a-InGaZnO4 cooled at a rate of 270 × 10¹² K/s, O atom (neighbours Ga at 1.92 Å (which has 5 O), Zn at 1.94 Å (4 O), Zn at 2.08 Å (5 O), In at 2.36 Å (6 O)), quenched sample no. 7, free of defects, convolved with a 1 eV broadening function, energies calibrated on the observed peak of ZnO by r2SCAN with a full core hole (remark: such values missed their lab check; a learned potential made the glass) -> onset of the O K-edge absorption (where the cross-section reaches 0.25 Mb) 532.15 eV, centroid of the O K-edge absorption (over 528 to 548 eV) 538.71 eV, peak energy of the O K-edge absorption (1st of 3 peaks) 534.0 eV, peak energy of the O K-edge absorption (2nd of 3 peaks) 539.4 eV, peak energy of the O K-edge absorption (3rd of 3 peaks) 541.9 eV
amorphous In-Ga-Zn oxide (In:Ga:Zn = 1:4:1), O atom (neighbours Ga at 1.83 Å (which has 5 O), Ga at 1.85 Å (5 O), In at 2.35 Å (7 O)), defect-free, quenched sample 5, 1 eV broadening, energy scale calibrated to ZnO's measured peak by r2SCAN with a full core hole (remark: such values missed their lab check; a learned potential made the glass) -> onset of the O K-edge absorption (where the cross-section reaches 0.25 Mb) 532.30 eV, centroid of the O K-edge absorption (over 528 to 548 eV) 538.83 eV, peak energy of the O K-edge absorption (1st of 4 peaks) 533.8 eV, peak energy of the O K-edge absorption (2nd of 4 peaks) 536.3 eV, peak energy of the O K-edge absorption (3rd of 4 peaks) 538.1 eV, peak energy of the O K-edge absorption (4th of 4 peaks) 546.9 eV